Simulation summary

| formula | symmetry | method | result |
|---|---|---|---|
| VMoMn$_4$ | No. 5 | r2SCAN+SOC | magnetic anisotropy constant 1.41 MJ/m³; magnetic anisotropy energy 0.14 meV per magnetic atom |
| SrLa$_4$Bi$_5$ | No. 71 | r2SCAN+rVV10 | plasma frequency 2.17 eV; rms Fermi velocity 3.71 ×10⁵ m/s; resistivity times mean free path 42.7 ×10⁻¹⁶ Ω m²; lowest plasma frequency 1.81 eV; highest plasma frequency 2.33 eV; resistivity times mean free path along best axis 36.5 ×10⁻¹⁶ Ω m² |
| La$_2$Mg$_3$Ag$_2$ | No. 12 | r2SCAN meta-GGA | states at the Fermi level 0.74 per eV per atom |
| ScIr2Zn | P4/mmm | r2SCAN meta-GGA | mean interband ε2 from 800 to 2500 nm 12 |